At the r2SCAN+rVV10 level, an m-ZrO$_{2}$ (111) slab in vacuum (P21/c, 5 cation layers) (H$_{2}$O coverage of 6 per 49 Å² on each side) (remark: not checked against measurements) shows an average bond distance in metal layer 1 counting inward from the surface (mean of top and bottom) of 2.146 Å, an average bond distance in metal layer 2 counting inward from the surface (mean of top and bottom) of 2.138 Å and an average bond distance in metal layer 3 counting inward from the surface (mean of top and bottom) of 2.140 Å.

According to r2SCAN+rVV10, a freestanding HfO$_{2}$ membrane with (100) faces and 4 cation layers, derived from the polar oIII polymorph (Pca2_1) (polarization along c, fluorine substituted for oxygen 2:1 on both surfaces, 2 O replaced per surface per 25 Å² cell) (remark: not checked against measurements) has an average bond distance in metal layer 1 counting inward from the surface (mean of top and bottom) of 2.080 Å and an average bond distance in metal layer 2 counting inward from the surface (mean of top and bottom) of 2.134 Å.